{"formula": "cubic perovskite LaCoO3", "case": "P = 1.5 GPa", "xc": "DFT (PBE)", "net magnetization [μ_B/atom]": 0.3, "measured": "LaCoO3 (phase not stated): saturation moment per atom = 0.14 μB (film, 10 K, epitaxially strained on LSAT(111))"}
{"formula": "VCr2AlO6", "sg": "R3", "case": "(0001)-plane biaxial strain: +1%", "xc": "HSEsol", "remark": "not the ground state", "net magnetization [μ_B/atom]": 0.8}
{"formula": "MnCoNi2", "sg": "Pmmm", "xc": "PW91", "remark": "not the ground state", "net magnetization [μ_B/atom]": 1.4}
{"formula": "KLaRu2O6", "sg": "I-42m", "case": "(001)-plane biaxial strain: +1.5%", "xc": "DFT (PBEsol)", "net magnetization [μ_B/atom]": 0.1}
{"formula": "Cr3Te4", "case": "isolated sheet", "xc": "WC", "net magnetization [μ_B/atom]": 1.4}
{"formula": "VOF", "sg": "R-3", "xc": "revTPSS", "net magnetization [μ_B/atom]": 0.7}
{"formula": "Co6TiSiGe5", "sg": "P6mm", "case": "at 10 GPa", "xc": "DFT (PBEsol)", "net magnetization [μ_B/atom]": 0.0}
{"formula": "MnFe6Pt2Pd", "sg": "P4mm", "xc": "DFT (PBEsol)", "net magnetization [μ_B/atom]": 1.7}
{"formula": "Sr3RhCrO6", "sg": "R-3c", "xc": "PBE+U", "net magnetization [μ_B/atom]": 0.0}
{"formula": "skutterudite EuOs4Sb12", "xc": "DFT (r2SCAN)", "net magnetization [μ_B/atom]": 0.3, "measured": "saturation moment per atom = 0.353 μB (filled skutterudite, single crystal, printed per Eu)"}
{"formula": "TiGe3", "sg": "Pm-3n", "xc": "DFT (PBE)", "net magnetization [μ_B/atom]": 0.1}
{"formula": "FeCo2Cu", "sg": "P4/mmm", "case": "using the FeCo2Pd cell parameters", "xc": "DFT-LDA", "net magnetization [μ_B/atom]": 1.4}
{"formula": "CdMnTi2O6", "sg": "R3", "case": "[11-20]–[0001] shear strain: +2.4%", "xc": "PBE+U", "net magnetization [μ_B/atom]": 0.5}
{"formula": "ordered MnPS1.5Se1.5", "sg": "R3", "case": "(0001)-plane biaxial strain: +0.5%", "xc": "hybrid DFT (HSE06)", "net magnetization [μ_B/atom]": 0.0}
{"formula": "MnFe2Co", "sg": "Pmmm", "case": "uniaxial [100] strain of -1.5%", "xc": "DFT (PBEsol)", "net magnetization [μ_B/atom]": 2.0}
{"formula": "Fe2CoNi", "sg": "Pmmm", "case": "(001)-plane biaxial strain: +1%", "xc": "DFT-LDA", "net magnetization [μ_B/atom]": 1.2}
{"formula": "CuCrSnS4", "sg": "Imma", "xc": "DFT (PBE)", "net magnetization [μ_B/atom]": 0.2}
{"formula": "Mn3TeO6", "sg": "R-3", "case": "-2.25% biaxial strain in the (11-20) plane", "xc": "DFT (r2SCAN)", "remark": "not the ground state", "net magnetization [μ_B/atom]": 1.5}
{"formula": "Pb3SnRu2O9", "sg": "P4/mmm", "case": "(001)-plane biaxial strain: +1.5%", "xc": "DFT (PBEsol)", "net magnetization [μ_B/atom]": 0.3}
{"formula": "VWS4", "sg": "P21/c", "case": "at 5 GPa", "xc": "DFT (r2SCAN)", "net magnetization [μ_B/atom]": 0.5}
{"formula": "LaFeO3", "sg": "P3m1", "xc": "DFT (PBE)", "net magnetization [μ_B/atom]": 1.0, "measured": "LaFeO3 (orthorhombic perovskite, Pnma): saturation moment per atom = 0.0088 μB (single crystal, in a saturating field, weak ferromagnetic moment of canted antiferromagnet, bulk)"}
{"formula": "NiClI", "case": "isolated sheet, biaxial strain ε∥ = -1%", "xc": "DFT (PBEsol)", "net magnetization [μ_B/atom]": 0.7}
{"formula": "Mo3Fe3N", "sg": "Fd-3m", "case": "-3% uniaxial strain along [110]", "xc": "DFT (PBE)", "remark": "not the ground state; doubtful: the cells may be in different spin or electronic states, so their differences needn't come from the stated change", "net magnetization [μ_B/atom]": 0.1}
{"formula": "Cu6FeGeS8", "sg": "F-43m", "case": "at 5 GPa", "xc": "DFT-LDA", "net magnetization [μ_B/atom]": 0.1}
{"formula": "KNaNiF4", "sg": "Fmm2", "case": "P = 5 GPa", "xc": "DFT (r2SCAN)", "net magnetization [μ_B/atom]": 0.0}
{"formula": "Fe2CoNi3B6", "sg": "Amm2", "case": "-2.25% (010) biaxial strain, out-of-plane dimension fixed", "xc": "DFT (PBEsol)", "net magnetization [μ_B/atom]": 0.2}
{"formula": "Mn3Co3GaSi", "sg": "P4mm", "xc": "optB86b-vdW", "net magnetization [μ_B/atom]": 1.1}
{"formula": "VOCl", "sg": "Pmmn", "xc": "r2SCAN+D3(BJ)", "net magnetization [μ_B/atom]": 0.7}
{"formula": "FeNiB2", "sg": "I-4m2", "case": "+3.6% (100) biaxial strain, out-of-plane dimension fixed", "xc": "DFT (PBE)", "net magnetization [μ_B/atom]": 0.3}
{"formula": "CoAl2", "sg": "P-3m1", "case": "P = 4 GPa", "xc": "DFT (r2SCAN)", "net magnetization [μ_B/atom]": 0.3}
{"formula": "CrPtTe4", "sg": "P2/m", "case": "P = 8 GPa", "xc": "DFT (PBE)", "net magnetization [μ_B/atom]": 0.5}
{"formula": "Sr4IrCrO8", "sg": "Cmmm", "xc": "PBE+U", "net magnetization [μ_B/atom]": 0.1}